Simulation summary

Formula, Space group, Case, Functional, Result, experimental value
Ti2Ge, P31m, -, DFT-r2SCAN, lattice constant a 6.930 Å; lattice constant c 3.515 Å, -
monoclinic WO3, P21/c, -, DFT-HSE06, theoretical widest gap near the Fermi level 2.673 eV; theoretical gap between filled and empty levels 2.673 eV, band gap = 2.7 eV (n-type)
Na3Mg2BiO6, C2/m, "neutral Mg vacancy, 36-atom cell", DD-r²SCANH, theoretical widest gap near the Fermi level 2.663 eV; theoretical gap between filled and empty levels 1.974 eV; net spin moment of the cell 2 μB; largest spin moment on one atom 0.827 μB, -
Ag4ZnIn2, C2/m, -, MACE-MPA-0 (machine-learned potential), bulk modulus 59 GPa, -